Computed values

## Cd2SnSe3 (P-3m1, trigonal), Li dopant on a Sn site, 1 in every 4 substituted
r2SCAN+SOC results
DOS near E_F (about ±0.4 eV): 0.149 states/eV per atom

## (100)-oriented InBi surface (P4/nmm, tetragonal), 9.8 Å slab
SevenNet-l3i5 (machine-learned potential) results
specific surface energy: 0.3 J m⁻²

## B6P (R-3m, rhombohedral), neutral B self-interstitial, 28-atom supercell
RPBE results
theoretical max. energy gap near E_F: 0.704 eV
theoretical occupied-unoccupied gap: 0.000 eV
measured: undoped B6P (boron carbide type, R-3m): band gap = 3.3 eV (300 K, indirect, E perpendicular to c, optical absorption)

## InAl2N3 (P3m1, trigonal), Ga dopant on an Al site (site 3 of 4), 1 in every 12 substituted
DFT (PBE) results
length of lattice vector a: 3.273 Å
c-axis lattice parameter: 16.04 Å
mean dopant-site bond length (CN = 4): 2.012 Å
relative change in volume per atom: 0.519 %

## SnPtSSe3 (P3m1), As substituting for S, 1 in 4
rSCAN results
remark: doubtful: it includes the strain energy of another functional's geometry
energy of substitution: 1.3 eV

## 3R-Nb2CS2, atomically thin sheet, 3L
DFT (PBE) results
DOS near E_F (about ±0.2 eV): 0.303 states/eV per atom

## InGa3Al2N6 (Cm)
WC results
theoretical max. energy gap near E_F: 1.663 eV
theoretical occupied-unoccupied gap: 1.663 eV

## In3GaSe3S (P3m1, trigonal), neutral Se-site vacancy (site 1 of 3), 32-atom supercell, elemental reference states
PBE+D3(BJ) results
defect formation enthalpy ΔH_f: 2.1 eV

## W2Se3S (Cm), sheet, 2 layers
PBE+D3(BJ) results
remark: doubtful
ionization potential (IP): 4.7 eV

## GaAl5Sb4As2 (Pm, monoclinic)
r2SCAN meta-GGA results
average electron effective mass: 0.25 m₀

## (111)-oriented C surface (Fd-3m, cubic), H-capped slab of thickness 8.2 Å
rev-vdW-DF2 results
theoretical band gap: 2.6 eV
measured: C (diamond, Fd-3m): band gap = 5.45 eV (undoped)

## Hf3ZnCo2Ga3 (P-6, hexagonal)
DFT-LDA results
remark: doubtful: it includes the strain energy of another functional's geometry
enthalpy of mixing ΔH_mix from the P-62m end members HfCoGa and HfZnGa: -49.79 meV atom⁻¹